First-principles data

| compound | space group | case | theory | static frequency of the lowest optical mode at Γ at 300 K by SCPH in a learned potential [cm⁻¹] |
|---|---|---|---|---|
| HgSc₂S₄ | Fd-3m, cubic | temperature: 300 | PET-OMAD, anharmonic (SCPH), static frequency at 300 K, on a structure that the potential relaxed and DFT didn't | 56 |
| NaAg₂SbCl₆ | R-3, rhombohedral | temperature: 300 | PET-OMAD, anharmonic (SCPH), static frequency at 300 K (on a structure that the potential relaxed and DFT didn't) | 24 |
| RbSiBO4 | F-43m | temperature: 300 | PET-MAD, anharmonic (SCPH), static frequency at 300 K, on a structure that the potential relaxed and DFT didn't | 100 |
| Rb₂NaYSb₂ | P-4m2, tetragonal | temperature: 300 | PET-MAD, anharmonic (SCPH), static frequency at 300 K, on a structure that the potential relaxed and DFT didn't | 54 |
| CaAg₂CdCl₆ | R-3, rhombohedral | temperature: 300 | PET-OMAD, anharmonic (SCPH), static frequency at 300 K (on a structure that the potential relaxed and DFT didn't) | 26 |
| Ba₂NF | R-3m, rhombohedral | temperature: 300 | PET-OMAD, anharmonic (SCPH), static frequency at 300 K (on a structure that the potential relaxed and DFT didn't) | 54 |
| rock-salt strontium monoxide | Fm-3m, cubic | temperature: 300 | PET-MAD, anharmonic (SCPH), static frequency at 300 K (on a structure that the potential relaxed and DFT didn't) | 209 |
| rock-salt palladium monohydride | - | temperature: 300 | PET-OMAD, anharmonic (SCPH), static frequency at 300 K (on a structure that the potential relaxed and DFT didn't) | 461 |
| CaHf(BO₃)₂ | R-3, rhombohedral | temperature: 300 | PET-OMAD, anharmonic (SCPH), static frequency at 300 K (on a structure that the potential relaxed and DFT didn't) | 149 |
| AgCaBr₃ | P-6c2, hexagonal | temperature: 300 | PET-OMAD, anharmonic (SCPH), static frequency at 300 K (on a structure that the potential relaxed and DFT didn't) | 33 |
| hexagonal Pd₂As | - | temperature: 300 | PET-OMAD, anharmonic (SCPH), static frequency at 300 K, on a structure that the potential relaxed and DFT didn't | 51 |
| Ba₄BN₃H₂ | R-3m, rhombohedral | temperature: 300 | PET-OMat, anharmonic (SCPH), static frequency at 300 K, on a structure that the potential relaxed and DFT didn't | 20 |
| CaCuBr₃ | R-3c, rhombohedral | temperature: 300 | PET-OMAD, anharmonic (SCPH), static frequency at 300 K (on a structure that the potential relaxed and DFT didn't) | 24 |
| rhombohedral AgBiSe2 | R-3m | temperature: 300 | PET-OMAD, anharmonic (SCPH), static frequency at 300 K (on a structure that the potential relaxed and DFT didn't) | 64 |
| NaSnSb | P63mc | temperature: 300 | PET-MAD, anharmonic (SCPH), static frequency at 300 K (on a structure that the potential relaxed and DFT didn't) | 8 |
| double perovskite La₂MgZrO₆ | - | temperature: 300 | PET-OMat, anharmonic (SCPH), static frequency at 300 K, on a structure that the potential relaxed and DFT didn't | 82 |
| BiInTe₂ | R-3m, rhombohedral | temperature: 300 | PET-OMAD, anharmonic (SCPH), static frequency at 300 K (on a structure that the potential relaxed and DFT didn't) | 58 |
| CsScO2 | Fd-3m | temperature: 300 | PET-OMAD, anharmonic (SCPH), static frequency at 300 K (on a structure that the potential relaxed and DFT didn't) | -79 |
| Hf₂OsPdSb₂ | P-4m2, tetragonal | temperature: 300 | PET-OMAD, anharmonic (SCPH), static frequency at 300 K, on a structure that the potential relaxed and DFT didn't | 102 |
| RbTlO2 | R-3m | temperature: 300 | PET-OMAD, anharmonic (SCPH), static frequency at 300 K (on a structure that the potential relaxed and DFT didn't) | 69 |
| BaSn₂Ge₂Te₅ | C2/m, monoclinic | temperature: 300 | PET-OMAD, anharmonic (SCPH), static frequency at 300 K (on a structure that the potential relaxed and DFT didn't) | -34 |
| cubic rubidium germanium tribromide | Pm-3m, cubic | temperature: 300 | PET-OMAD, anharmonic (SCPH), static frequency at 300 K (on a structure that the potential relaxed and DFT didn't) | 31 |
| Cs₂Na₃(CN₂)₂(N₃) | Fmmm, orthorhombic | temperature: 300 | PET-MAD, anharmonic (SCPH), static frequency at 300 K, on a structure that the potential relaxed and DFT didn't | -52 |
| Cd₄TlP₃ | P4/mmm, tetragonal | temperature: 300 | PET-OMAD, anharmonic (SCPH), static frequency at 300 K (on a structure that the potential relaxed and DFT didn't) | 14 |
| Cs2PoI6 | Fm-3m | temperature: 300 | PET-MAD, anharmonic (SCPH), static frequency at 300 K (on a structure that the potential relaxed and DFT didn't) | 14 |
| Li₂SnF₄ | C2/m, monoclinic | temperature: 300 | PET-MAD, anharmonic (SCPH), static frequency at 300 K (on a structure that the potential relaxed and DFT didn't) | 56 |
| MgPdO₃ | R-3, rhombohedral | temperature: 300 | PET-OMAD, anharmonic (SCPH), static frequency at 300 K, on a structure that the potential relaxed and DFT didn't | 222 |
| LiLaTe2 | R-3m | temperature: 300 | PET-MAD, anharmonic (SCPH), static frequency at 300 K, on a structure that the potential relaxed and DFT didn't | 83 |
| CdSc₂S₄ | Fd-3m, cubic | temperature: 300 | PET-OMAD, anharmonic (SCPH), static frequency at 300 K, on a structure that the potential relaxed and DFT didn't | 79 |
| CaZnPCl | P63mc | temperature: 300 | PET-MAD, anharmonic (SCPH), static frequency at 300 K, on a structure that the potential relaxed and DFT didn't | 42 |
| KNa₂AuTe | I4mm, tetragonal | temperature: 300 | PET-OMAD, anharmonic (SCPH), static frequency at 300 K (on a structure that the potential relaxed and DFT didn't) | 49 |
| TlInCl2 | Fm-3m | temperature: 300 | PET-OMat, anharmonic (SCPH), static frequency at 300 K (on a structure that the potential relaxed and DFT didn't) | 14 |